DFT results

Formula  System  Method  Remark  log10 of the gas-surface reaction rate per open site in s⁻¹ at 1 Torr and 25 °C, gas phase as the initial state  log10 of the gas-surface reaction rate per open site in s⁻¹ at 1 Torr and 250 °C, gas phase as the initial state  log10 of the gas-surface reaction rate per open site in s⁻¹ at 1 Torr and 600 °C, gas phase as the initial state  log10 of the rate constant (s⁻¹) from the adsorbed state at 25 °C
Si(100)-(2×1):H with one H on each dimer atom  etch step (*O)2(*SiH)SiH + HCl(g) → (*O)2SiHCl + *SiH2 (HCl breaking the Si-Si dimer bond; O inserted in two of its back bonds), 1.18 nm² cell  transition-state theory on rev-vdW-DF2//r2SCAN+rVV10  r2SCAN+rVV10 missed its lab check on barriers  -13.7  -6.5  -2.6  -6.5